Computed values

- monoclinic C₂₈H₁₆N₂ [C2/c, No. 15], [010], [001] shear strain component = +3.6%: r²SCAN+D3(BJ) calculated smallest direct gap 1.667 eV
- ZnO [R3m]: HSE06 hybrid DFT calculated smallest direct gap 2.447 eV [experimental value: ZnO (wurtzite, P63mc): band gap = 3.37 eV (bulk)]
- rhombohedral zirconium vanadium oxide ZrV₃O₆ [R3̄, No. 148]: DFT (PBEsol) calculated smallest direct gap 1.140 eV
- monoclinic Ag₄Cd₂SnGeS₈ [Pm, No. 6], under 3 GPa: r²SCAN0 calculated smallest direct gap 2.601 eV
- rock-salt TlCl [Fm-3m], +2% biaxial strain in the (110) plane: QSGW calculated smallest direct gap 4.231 eV [experimental value: unstrained TlCl (Pm-3m): smallest direct gap = 3.42 eV]
- rhombohedral GeI₃ [R3̄, No. 148], keeping the GeBr₃ lattice: HSE06+D3 calculated smallest direct gap 2.742 eV
- C16H10ZnN4O2 [P-1], at 2 GPa: HSE06+D3(BJ) calculated smallest direct gap 3.299 eV, hole mass (harmonic mean over directions) 1.792 m_e
- trigonal Hf₂TeSe₆ [P3̄1m, No. 162]: r²SCAN+D3(BJ) calculated smallest direct gap 1.810 eV